Calculated properties

Within r²SCAN+rVV10, S-site C (C_{S}) in kesterite-type SnZnCu2S4 (1 in 16) (remark: doubtful: it includes the strain energy of another functional's geometry) is found to have a substitution energy of 4.34 eV.

Within HSE, Si-site Pb (Pb_{Si}) (site 2 of 3) in breyite (CaSiO3) (1 in 6) (remark: doubtful: two programs disagree under PBEsol) is found to have a substitution energy of 8.15 eV.